Simulation summary

CCSD(T)//ωB97X-D3(BJ) run on gas-phase dissociation MeNHNH2 → CH3NNH2 + H, parent molecule: methylhydrazine (remark: not checked against measurements) finished: bond dissociation energy (BDE) at 0 K = 3.33 eV
ωB97M-V//ωB97X-D3(BJ) run on the gas-phase dissociation MgCl(OEt) → MgCl + OEt (remark: not checked against measurements; a structure keeps a stray imaginary mode) finished: bond dissociation energy (BDE) at 0 K = 4.02 eV